First-principles data

formula	symmetry	system	theory	remark	result
gaseous Mo(C2H4)(CO)5	-	name: pentacarbonyl(ethylene)molybdenum	binary-encounter-Bethe (BEB) theory on Hartree-Fock orbitals with an ωB97M-V threshold	not checked against measurements; Hartree-Fock's electronic state may differ from DFT's	Maxwellian EII rate coefficient at kT_e = 2 eV 9.3e-16 m³/s; Maxwellian EII rate coefficient at kT_e = 3 eV 5.4e-15 m³/s; Maxwellian EII rate coefficient at kT_e = 5 eV 2.9e-14 m³/s; Maxwellian EII rate coefficient at kT_e = 10 eV 1.4e-13 m³/s
an extra Ir atom in amorphous HfO2	-	Fermi level at mid-gap	r2SCAN+rVV10 on r2SCAN geometries	not checked against measurements; a learned potential made the glass	most stable charge state 1 e
reaction of adsorbed CH with adsorbed O to form adsorbed OH and adsorbed C on Ru(10-11)	-	-	rev-vdW-DF2	not checked against measurements	reaction energy E_rxn, non-interacting separate adsorbates 0.47 eV
gas-phase reaction Mo(cyclo[CH2CHCHCHCHCHCH])(CO)2 + Si(NH2)4 → MoH(cyclo[CH2CHCHCHCHCHCH])(NHSi(NH2)3)(CO)2	-	second reactant: a molecular model of an amino group; surface modeled: silicon nitride	transition-state theory with Eckart tunneling on r2SCAN-D4//ωB97X-D3(BJ)	not checked against measurements	log10 of the high-pressure-limit rate constant (cm³ molecule⁻¹ s⁻¹) at 100 °C -16.2; log10 of the high-pressure-limit rate constant (cm³ molecule⁻¹ s⁻¹) at 200 °C -16.0; log10 of the high-pressure-limit rate constant (cm³ molecule⁻¹ s⁻¹) at 300 °C -15.9; log10 of the high-pressure-limit rate constant (cm³ molecule⁻¹ s⁻¹) at 400 °C -15.7
F⁻-induced scission of the Si-Cl bond of the halogen-etched Si model cluster Si(SiH3)3-Cl in water	-	microsolvated by 2 extra waters, 1 mol/L etchant, associative route	DLPNO-CCSD(T)/CBS//B3LYP-D4 plus ωB97M-V/SMD solvation	this method missed its lab check; the change with temperature is unreliable; rough, as its top isn't a saddle	log10 of the pseudo-first-order Eyring rate constant per bond in s⁻¹ at 80 °C and 1 mol/L etchant 6.6
aqueous conversion of [ZrF(OH)(H2O)6]²⁺ (dodecahedral, singlet) to [ZrF(OH)(H2O)4]²⁺ (octahedral, singlet)	-	atom balance closed with H2O(liq)	PBE0-D3(BJ)/SMD//B3LYP-D4 with no outer waters	not checked against measurements	standard Gibbs free energy change at 25 °C -5.0 kJ/mol
polar orthorhombic HfO2 with both Sn substitution (3.12% of cation sites) and uncompensated O-site vacancies (3.12% of O sites)	-	zero external stress, one Hf31SnO62 SQS supercell, one domain, index 1 for the long axis and 3 for the polar axis, pointing along P relative to fluorite	r2SCAN+rVV10	not checked against measurements	C11 383 GPa; C22 388 GPa; C33 391 GPa; C23 126 GPa; C13 112 GPa; C12 143 GPa
perovskite-phase SrTiO3	-	(110) film clamped to the lattice of SrNbO3, space group Cc, pseudocubic axes a ≤ b	DFT-LDA	not checked against measurements; its symmetry isn't settled	cell parameter a 3.880 Å; b-axis length 3.880 Å; unit cell parameter c 3.976 Å; formula-unit volume 59.78 Å3; mean bridging-anion bond angle between neighbouring octahedra 168.9 deg; max. cell-angle deviation from 90° 2.9 deg
aqueous cleavage of the Ge-S bond of Ge(OH)3-SGeH3 (a cluster model of sulfur-passivated germanium) by HCl	-	3 additional explicit water molecules, 1 M preassociated etchant, associative pathway	r2SCAN-D4/SMD//B3LYP-D4	this method missed its lab check	maximum Gibbs energy rise from the reactants or any minimum to a later transition state at 25 °C 72.2 kJ/mol; log10 of the Eyring rate constant per bond (s⁻¹) at 25 °C and 1 M preassociated etchant 0.2
aqueous conversion of [BiF(OH)(H2O)3]⁺ (square pyramidal, singlet) to [BiF(OH)(H2O)4]⁺ (pentagonal pyramidal, singlet)	-	atom balance closed with H2O(liq)	ωB97M-V/SMD//B3LYP-D4 with 12 explicit outer waters and a learned potential's vibrations	not checked against measurements; unsure by about 10 kJ/mol	standard Gibbs free energy change at 25 °C 6.0 kJ/mol
InGaZnO4 (amorphous, quench rate = 3 K/ps)	-	Ga atom (bonded to 4 O; 3.55 Å from the defect) at an O vacancy holding one H (charge -1; as H on metal; the missing O was bonded to 3 In; nearest metals In at 1.6 Å, In at 2.1 Å, In at 2.2 Å, Ga at 2.9 Å and Ga at 3.5 Å)	LAK on r2SCAN geometries	such values missed their lab check; a learned potential made the glass; metals trap two of the electrons, and in HSE06 such forms are almost never as stable as charge +1; the sign means little, as η is near 1	⁷¹Ga C_Q 22.1 MHz
an O vacancy near the interface of La-doped HfO2/SiO2 on Si(001)	-	0.3 Å into the amorphous SiO2 from interface 3, the second interface of SiO2 with HfO2, total charge +1, reaction: H in the O vacancy → the vacancy + H on a nearby anion	HSE06 + transition-state theory with a kT/h prefactor	one path at one site in one model; not checked against measurements	log10 of the forward rate constant (s⁻¹) from the ZPE-corrected barrier at 125 °C -15.9; log10 of the forward rate constant (s⁻¹) from the ZPE-corrected barrier at 400 °C -3.9; log10 of the ZPE-corrected reverse rate constant in s⁻¹ at 125 °C 10.6; log10 of the ZPE-corrected reverse rate constant in s⁻¹ at 400 °C 11.8
single Mn adatom on suspended graphene containing a divacancy with its 4 edge atoms alternately replaced by N and O	-	adsorption geometry, 70-atom sheet under periodic boundary conditions	r2SCAN+rVV10	-	φ on the metal-atom side 3.54 eV
gaseous V(O)Me	-	name: methyloxovanadium	ωB97X-D3(BJ)	-	d(V–O) 1.572 Å; d(V–C) 2.102 Å; ∠C–V–O 123 deg
migration of the F atom deeper into TaSi2 at its Si-terminated (10-12) surface	-	F coverage 1.0 atoms/nm², from the most stable surface site to the most stable subsurface site up to 2.15 Å deep	BEEF-vdW + harmonic transition-state theory on rescaled rev-vdW-DF2 geometries and vibrations	not checked against measurements	log₁₀(k/s⁻¹) at 200 °C -25.7; log₁₀(k/s⁻¹) at 300 °C -19.1; log₁₀(k/s⁻¹) at 400 °C -14.5
gas-phase reaction TaF3Cl2 → TaF2Cl2 + F	-	-	r2SCAN-D4//PBE0-D3(BJ)	-	enthalpy of bond dissociation at 298 K 561.5 kJ/mol
tetragonal N1 Ti2	P4_2/mnm	Ge in solid solution, element-rich limits at μ_i = μ_i(pure element) or where a vacancy formation energy reaches zero, other compounds neglected	r2SCAN meta-GGA	not checked against measurements; a lower, disordered structure isn't counted; this route is in doubt	activation energy for interstitial diffusion at equilibrium under Ti-rich conditions, referenced to the most stable site 2.18 eV; activation energy for interstitial diffusion at equilibrium under N-rich conditions, referenced to the most stable site 2.18 eV
amorphous In-Zn oxide (In:Zn = 1:3)	-	O atom (bonded to 1 In and 3 Zn; 3.76 Å from the defect) at an O vacancy (charge +2; the missing O was bonded to 2 In and 2 Zn; nearest metals Zn at 1.8 Å, Zn at 2.4 Å, In at 2.6 Å, Zn at 2.6 Å and In at 2.7 Å)	HSE06 on r2SCAN geometries	such values missed their lab check; a learned potential made the glass	¹⁷O quadrupole coupling constant (C_Q) -2.31 MHz
nickel incorporated at one Al lattice site 5.4 Å beneath the Al3Ti(110) surface (Al-terminated)	-	-	r2SCAN+rVV10 on rescaled rev-vdW-DF2 geometries	the same calculation in rev-vdW-DF2 missed its lab check on pure metals	substitution energy relative to bulk Al and ferromagnetic bulk Ni 0.62 eV
O vacancy in the vicinity of the a-Al2O3/a-HfO2 interface	-	0.3 Å from interface 2 in a-Al2O3, coordinated by 1 Al and 2 Hf	HSE06 hybrid DFT	one site in one model; one charge is only metastable; the glass itself may hold the carrier; the defect moves or rebonds away from this site; not converged with the cell's size; a lower structure may be missing; this method missed its lab check	E_t − E_v (+2/+1), a-HfO2 6.23 eV; E_CBM(a-HfO2) − ε(+2/+1) -0.68 eV; E_t − E_v (+2/+1), a-Al2O3 6.00 eV; E_CBM(a-Al2O3) − ε(+2/+1) -0.56 eV
dissociation of adsorbed HCHO into adsorbed HCO and an adsorbed H atom on Ni-terminated δ-Ni2Si(100) (axes b < a < c)	-	-	harmonic transition-state theory on r2SCAN+rVV10//rev-vdW-DF2	the same calculation in rev-vdW-DF2 missed its lab check on barriers	base-10 logarithm of the forward reaction rate constant in s⁻¹ at 200 °C 11.3; base-10 logarithm of the forward reaction rate constant in s⁻¹ at 300 °C 11.6; base-10 logarithm of the forward reaction rate constant in s⁻¹ at 400 °C 11.8; log10 of the site-normalized backward rate constant in s⁻¹ at unit coverages, 300 °C 9.3; log10 of the reactive sticking coefficient at 300 °C 0.0
gaseous SiMe2(NHSiMe3)	-	name: dimethyl(trimethylsilylamido)silicon	B2GP-PLYP-D3(BJ)//ωB97X-D3(BJ)	not checked against measurements	vertical ionization potential 6.56 eV; adiabatic ionisation potential (AIP) 5.38 eV; vertical EA 0.15 eV; adiabatic electron affinity (AEA) 0.93 eV; first VDE of the corresponding monoanion 1.69 eV
CH3CH2O adsorbed on Rh(111) precovered with 9.9 CO per nm²	-	1.01 nm² cell	rev-vdW-DF2	this method missed its lab check on clean surfaces	formation energy referenced to gas-phase CH4, H2O and H2 1.71 eV; weakening of adsorption relative to the clean surface (positive if weaker) 0.51 eV
MoH2(cyclo[CCHCHCHCH])Cp adsorbed on Mo/N-terminated β-Mo2N(001)	-	-	rev-vdW-DF2	-	adsorbate net charge from Bader charge analysis -1.19 e; adsorption-induced work function shift Δφ for a surface area of 1.62 nm² per adsorbate -0.38 eV; highest harmonic vibrational frequency of the adsorbate 3162 cm^-1
single platinum atom on the (110) face of nickel	-	-	RPBE	the same calculation in r2SCAN+rVV10 missed its lab check on barriers	lowest-barrier direction's hop activation energy 0.515 eV; activation energy for surface diffusion by hopping, second-lowest-barrier direction 1.497 eV; adatom–substrate atom exchange barrier 0.484 eV
amorphous ternary oxide containing gallium and zinc in a mole ratio of 1 to 1	-	O atom (neighbours Ga at 1.86 Å (which has 3 O), Zn at 1.90 Å (4 O), Zn at 1.94 Å (5 O); 2.87 Å from the defect) at an O vacancy (charge +1; the missing O was bonded to 2 Ga and 1 Zn; nearest metals Ga at 1.6 Å, Zn at 2.6 Å, Ga at 2.7 Å, Ga at 3.1 Å and Zn at 3.2 Å)	LAK on r2SCAN geometries	not checked against measurements; a learned potential made the glass; this form is never the stable one in HSE06	¹⁷O isotropic hyperfine coupling constant -65.3 MHz; ¹⁷O hyperfine coupling A_xx (smallest-magnitude principal value) -53.6 MHz; intermediate-magnitude ¹⁷O A-tensor principal component -54.0 MHz; principal ¹⁷O hyperfine coupling constant of largest magnitude -88.2 MHz
2H-MoSe2 (P63/mmc) with P on 2.08% of the Se sites (6.7×10²⁰ cm⁻³)	-	bulk layered crystal, periodic array of neutral dopants, at the undoped r2SCAN+rVV10 lattice, no spin-orbit coupling	LAK on r2SCAN+rVV10 geometries	not checked against measurements	calculated host E_g without dopants 1.062 eV
gas-phase dissociation ZnEt(NCO) → Zn(NCO) + C2H5	-	-	B2GP-PLYP-D3(BJ)//ωB97X-D3(BJ)	not checked against measurements	ΔE_diss(0 K) 3.01 eV
Cu at the Rh(111)‖3C-SiC(111) coincidence interface, SiC being Si-terminated	-	one solute per 0.75 nm² of interface, lattice-matched at 4:3 surface cells with a 30° twist, mismatch strain of 0.7% and 0.7% taken up by SiC	r2SCAN meta-GGA	not checked against measurements; an idealized interface, with no sites tried inside the SiC	E_seg at the most favorable segregation site, relative to a substitutional site in bulk Rh (negative if bound) -0.24 eV
Cl substitution for Si at the (011) TB of C54 TiSi2	-	replacing Si at 1.1 Å from the GB plane, one solute per 1.13 nm² of boundary, axes chosen so that a < b < c	r2SCAN meta-GGA	not checked against measurements	E_seg relative to a substitutional site in bulk TiSi2 (negative if bound) 0.34 eV
pre-reactive complex for gas-phase ligand exchange between WO2Cl2 and Zn(C2H5)2 to form WO2(C2H5)Cl and Zn(C2H5)Cl	-	S = 0	ωB97X-D3(BJ)	-	entropy minus the summed entropies of the isolated reactants, all at 1 bar and 298 K -168.9 J/(mol K); total Hirshfeld charge of the reactant 1 fragment 0.08 e
SiO2 on the Si3N4 substrate	-	Si atom (bonded to 4 N at 1.71 to 2.03 Å; 2.7 Å from the defect's centre; 2.1 Å into the amorphous Si3N4 from the interface) at an O vacancy (charge +2; 0.4 Å into the amorphous Si3N4 from the interface) in a stack	PBEsol ΔSCF on HSE06 geometries	atoms' shifts narrowly missed their lab check; one small model of the interface; the frozen core made Si's shifts 12% too large in test molecules	Si 2p CLS vs. the same atom with the defect absent 1.14 eV; initial-state Si 2p binding energy shift relative to the same atom in the defect-free structure 1.45 eV; final-state (screening) contribution to the Si 2p binding energy shift relative to the same atom in the defect-free structure -0.31 eV